- m-O2Zr, Cl_O–Hf_Zr center, charge 0, spin 1/2, on the O site with 3 Zr at a mean 2.09 Å, about C1 symmetry, nucleus: Zr with 6 O at 2.10 to 2.27 Å and 1 Cl at 2.44 Å, with the most spin: PBEsol on HSE06 geometries (remark: not checked against measurements) quadrupole coupling eQVzz/h of ⁹¹Zr -22.1 MHz